Simulation summary

Q: What does MS0 give for PdTa₂ (0 1 0) (space group Fmmm, orthorhombic) (12.8 Å thick film)?
A: The workfunction is 4.3 eV.

Q: What does TM give for GaNb (0 0 1) (space group I4₁/amd, tetragonal) (4.9 Å thick film)?
A: The workfunction is 4.0 eV.

Task: estimate the r2SCAN result for ZnCuPt₂ (1 0 0) (space group I4/mmm, tetragonal) (4.0 Å thick film).
Answer: workfunction 5.2 eV

Q: What does PBEsol+SOC give for Al₂CoFe₄ (0001) (space group R3̄m, rhombohedral) (5.8 Å thick film)?
A: The workfunction is 4.4 eV.